Simulation summary

AlAs [F-43m], Cu on Al's site at the As core of the 90° Shockley partial, Burgers vector 1/6⟨112⟩, line along ⟨110⟩, glide plane (111), core structure: glide set, with the double-period reconstruction, one defect per 16.1 Å of line; DFT-r2SCAN (remark: not checked against measurements); transition level above the bulk valence band (+1/0, in the bulk): 0.06 eV; transition level above the bulk valence band (0/-1, in the bulk): 0.41 eV; transition level above the bulk valence band (-1/-2, in the bulk): 0.95 eV
InP [F-43m, #216], As substituting for In at the In core of a 90° Shockley partial, Burgers vector 1/6⟨112⟩, line along ⟨110⟩, glide plane (111), core structure: glide set, with the double-period reconstruction, one defect per 16.7 Å of line; HSE06 on r²SCAN geometries (remark: not checked against measurements; includes the potential of a charged line, which depends on the cell); transition level above the bulk valence band (+2/+1, at the core): 1.19 eV; transition level above the bulk valence band (+1/0, at the core): 1.23 eV
Si [Fd-3m, #227], Ru_i at the 90° Shockley partial, Burgers vector 1/6⟨112⟩, line along ⟨110⟩, glide plane (111), core structure: glide set, with the double-period reconstruction, one defect per 15.4 Å of line; DFT-r2SCAN (remark: not checked against measurements); transition level above the bulk valence band (0/-1, at the core): 0.54 eV; transition level above the bulk valence band (0/-1, in the bulk): 0.77 eV